DFT results

According to r2SCAN+rVV10, a single F adatom on graphene has a shortest distance to an C atom at the transition state of the lowest-barrier hop of 2.26 Å, a transition-state height above the clean surface's topmost atom, for the lowest-barrier hop of 2.17 Å, a Bader charge at the transition state of the lowest-barrier hop of -0.61 e and an adatom local spin magnetic moment, magnitude, by Hirshfeld analysis at the saddle of the minimum-barrier hop of 0.25 Bohr magnetons.